PBE0 run on Al1 Ga2 In5 Se6 Te2 in Pm (remark: doubtful: it includes the strain energy of another functional's geometry) finished: energy of mixing from In3GaTeSe3 and Al3GaTeSe3 in the R3m structure = -2.611 meV/atom